Simulation summary

With RPBE//rev-vdW-DF2, we obtain for N2H4 adsorbed on Rh(111) precovered with 1.9 (EtCp) per nm² (1.57 nm² cell) (remark: the same calculation in rev-vdW-DF2 missed its lab check on clean surfaces) an adsorption energy (negative if bound) of -0.60 eV.
Calculations on K on Ga's site in beta-Ga2O3 [C2/m] (on the Ga site with 4 O neighbours at a mean 1.84 Å, net spin 4 μB at charge +2 and 3 μB at charge +1, in a metastable form at charge +1) with HISS (remark: the same atoms are lower as another defect; the spin is unsure) yield a mass-weighted displacement ΔQ between the charge states (+2/+1) of 2.79 amu^½ Å and a largest displacement of an atom between the charge states (+2/+1) of 0.15 Å.